{"compound": "B at the Σ3 (112)[1-10] symmetric tilt grain boundary in fcc Cu", "system": "one solute atom per 0.63 nm²", "method": "r2SCAN", "remark": "this method missed its lab check", "lowest segregation energy, referenced to an interstitial site in bulk Cu (negative values favour segregation) [eV]": -1.09}